| Crystal | Space group | Case | Theory | Remark | Result |
|---|---|---|---|---|---|
| CdZnTe$_2$ | Pmc2$_1$ | - | DFT (PBEsol) | - | calculated minimum direct band gap 0.874 eV |
| VS2 | R3m | -2.4% uniaxial strain along [1-100] | r2SCAN+D3(BJ) | - | unit-cell parameter a 3.119 Å; length of lattice vector c 18.02 Å; density ρ 3.717 g/cm^3; average nearest-neighbor distance 2.330 Å; shortest bond length from S to its first coordination sphere 2.329 Å; longest S bond length in the first coordination shell 2.353 Å |
| C40 VSi2 | P6222 | - | HSE12s | without LO-TO splitting | highest Γ-point phonon frequency 459 1/cm |
| ZrSc | Pmma | 1 + 1 superlattice | DFT (PBEsol) | - | V/N 22.7 Å^3/atom |
| MoVN$_2$ | P$\bar{3}$m1 | - | LAK | - | heat of formation -0.78 eV atom⁻¹ |
| CdAgNaSiTe$_4$ | I$\bar{4}$ | - | HISS | doubtful | hole effective mass m$_h$* harmonically averaged over directions 0.512 m_0 |
| Cu$_3$LaGe | Cm | - | BEEF-vdW | - | V/N 18.4 Å^3/atom |
| HgAuAgSiSeTe$_3$ | P1 | - | PET-OMAD-S (machine-learned potential) | without LO-TO splitting | highest Γ-point phonon frequency 401 1/cm |
| M-TaYO$_4$ | - | - | HSE06 hybrid DFT | - | frequency of the lowest Γ-point optical mode (negative values denote imaginary frequencies) 116.9 1/cm |
| ZnPbTe$_2$ | P$\bar{4}$m2 | - | r2SCAN meta-GGA | without LO-TO splitting | highest Γ-point phonon frequency 172 1/cm |
| Al$_5$Ir$_4$Ti | P4/mmm | - | PBEsol+DMFT | - | calculated E$_g$ 0.00 eV |
| WPtAu | P4/nmm | - | r2SCAN meta-GGA | - | density of electronic states g(E) within roughly 0.2 eV on either side of the Fermi level 0.423 states/eV per atom; Hill-averaged shear modulus G$_H$ 55.91 GPa; Young's modulus E in the Hill approximation 154.8 GPa; elastic stiffness c11 414.1 GPa; elastic stiffness c12 127.5 GPa; elastic stiffness c13 165.2 GPa |
| Ga3AlAsSb3 | Cm | - | DFT (PBEsol) | without LO-TO splitting | highest Γ-point phonon frequency 327 1/cm |
| Au$_2$Ta | I4/mmm | - | TM | - | V/N 17.0 Å^3/atom |
| LiCsI$_2$ | P4/nmm | - | optB86b-vdW | - | heat of formation -1.69 eV atom⁻¹ |
| Ga2S2Se | Cc | -3% biaxial strain in the (001) plane | DFT (PBEsol) | - | frequency of the lowest Γ-point optical mode (negative values denote imaginary frequencies) 59.94 1/cm |
| KCsH$_2$S$_2$ | Pm | under biaxial strain of -2% in the (100) plane | r2SCAN meta-GGA | - | V/N 27.2 Å^3/atom |
| Tl2SnPbSe3 | Cm | on the lattice of Tl2SnPbS3 | PET-MAD-S 1.6 (machine-learned potential) | without LO-TO splitting | highest Γ-point phonon frequency 172 1/cm |
| In6AlAs6P | R3m | - | PET-MAD-S 1.6 (machine-learned potential) | - | Hill-averaged shear modulus G$_H$ 26.86 GPa; Young's modulus E in the Hill approximation 69.96 GPa; elastic stiffness c11 100.5 GPa; elastic stiffness c12 41.55 GPa; elastic stiffness c13 33.55 GPa; elastic stiffness c33 112.6 GPa |
| HfAuIn | F-43m | +2% biaxial strain in the (001) plane, other dimensions held | PBE0 | - | calculated minimum direct band gap 1.709 eV |
| TaCu$_3$SeS$_2$Te | Cm | - | r2SCAN meta-GGA | - | static k value 7.0 |
| W4NiGaC2 | P-6m2 | - | DFT (PBEsol) | - | Hill-averaged shear modulus G$_H$ 98.85 GPa; Young's modulus E in the Hill approximation 262.1 GPa; elastic stiffness c11 381.8 GPa; elastic stiffness c12 164.2 GPa; elastic stiffness c13 206.2 GPa; elastic stiffness c33 342.5 GPa |
| Mg$_2$Cd$_2$SeTe$_3$ | R3m | - | r2SCAN meta-GGA | - | heat of formation -0.88 eV atom⁻¹ |
| Al$_2$ScN$_3$ | P3m1 | 12 GPa | TASK | - | calculated E$_g$ 4.08 eV |